DFT results

compound	space group	system	method	remark	base-10 logarithm of the number of vacancies per host atom needed to bind half of the bromine atoms at 100 °C	base-10 logarithm of the number of vacancies per host atom needed to bind half of the bromine atoms at 400 °C	base-10 logarithm of the number of vacancies per host atom needed to bind half of the bromine atoms at 800 °C
intermetallic RhAl	Pm-3m, cubic	Br bound to the Rh vacancy	RPBE on rescaled r2SCAN geometries	not checked against measurements; the small cell strains the interstitial, raising its energy	-65.4	-36.3	-22.9